Simulation summary

Sb<sub>Sn</sub> (site 2 of 2) in Sn<sub>3</sub>Pd<sub>12</sub>Ca [P4/mmm] (1 out of 6) was studied in MS-PBEl, where its electronic density of states near the Fermi level (within about 0.4 eV) equals 0.512 states/eV per atom.
Within DFT (PBEsol), V<sub>Pd</sub><sup>0</sup> (site 2 of 3) in Sn<sub>3</sub>Pd<sub>4</sub>LaBa<sub>2</sub> [P-4m2] (30-atom supercell) is found to have an electronic density of states near the Fermi level (within about 0.4 eV) of 0.639 states/eV per atom.
Al<sub>4</sub>Co<sub>2</sub>TaTi [Pmm2] was studied in HSEsol+SOC, where its electronic density of states near the Fermi level (within about 0.4 eV) equals 0.265 states/eV per atom.
A neutral Cr vacancy in Ta2CrB6 [P6/mmm] (36-atom cell) was studied in PBEsol+SOC, where its electronic density of states near the Fermi level (within about 0.4 eV) equals 0.347 states/eV per atom and its highest atom-resolved orbital moment m<sub>L</sub> in absolute value equals 0.003 μ_B.
OsK<sub>2</sub>Br<sub>6</sub> [I4/m] was studied in r2SCAN meta-GGA, where its electronic density of states near the Fermi level (within about 0.4 eV) equals 0.343 states/eV per atom, its degree of spin polarisation around E<sub>F</sub> equals -98.95 % and its maximum atom-resolved spin moment equals 1.375 μ_B.
PtRb<sub>4</sub>As<sub>2</sub> [R-3m] was studied in DFT (PBEsol), where its electronic density of states near the Fermi level (within about 0.4 eV) equals 0.679 states/eV per atom.
PdNi5 [P-3m1] was studied in OFR2, where its electronic density of states near the Fermi level (within about 0.4 eV) equals 1.359 states/eV per atom, its degree of spin polarisation around E<sub>F</sub> equals -67.58 % and its maximum atom-resolved spin moment equals 0.711 μ_B.
Ir<sub>4</sub>Mo<sub>11</sub>La [Immm] (small pair separation) was studied in r2SCAN+SOC (remark: doubtful: the cell's symmetry or starting geometry may have kept it from a lower structure), where its electronic density of states near the Fermi level (within about 0.4 eV) equals 1.072 states/eV per atom.
Cu<sub>Mn</sub> in Cu2Sb-type AlMnGe (1 out of 8) was studied in HISS, where its electronic density of states near the Fermi level (within about 0.4 eV) equals 0.254 states/eV per atom, its degree of spin polarisation around E<sub>F</sub> equals -8.41 %, its net spin magnetic moment per cell equals 26.88 μ_B and its maximum atom-resolved spin moment equals 4.144 μ_B.
Mg2FeGa3 [P63/mmc] was studied in HSE06 hybrid DFT, where its electronic density of states near the Fermi level (within about 0.4 eV) equals 0.243 states/eV per atom, its degree of spin polarisation around E<sub>F</sub> equals -11.08 % and its maximum atom-resolved spin moment equals 2.676 μ_B.
Mg<sub>Sc</sub><sup>0</sup> in Sc<sub>2</sub>MgCSb [P4/mmm] (30-atom supercell) was studied in DFT (PBEsol), where its electronic density of states near the Fermi level (within about 0.4 eV) equals 0.381 states/eV per atom.
Within DFT (PBEsol), Ir substituting for Ni in L12 Ni3Fe [Pm-3m] (1 in 24) is found to have an electronic density of states near the Fermi level (within about 0.4 eV) of 0.912 states/eV per atom, a degree of spin polarisation around E<sub>F</sub> of -50.11 % and a maximum atom-resolved spin moment of 2.864 μ_B.